With DFT (PBEsol), we obtain for K2Hf2Br5Cl (Amm2) (remark: doubtful: the cell and its end members may not have kept one structure) a mixing energy relative to KHfCl₃ and KHfBr₃ in the P63/mmc structure of 0.211 meV per atom.